Simulation summary

formula	space group	case	theory	remark	result	measured
rock-salt PbSe	Fm-3m	-2.4% biaxial strain in the (001) plane, other dimensions held	LDA	without LO-TO splitting	highest zone-center phonon 74 cm-1	unstrained PbSe (Fm-3m): zone-centre TO phonon 44 cm⁻¹ (300 K)
cubic boron nitride	-	+3% biaxial strain in the (110) plane, other dimensions held	GFN1-xTB (tight binding)	-	electron effective mass 0.96 m_e	-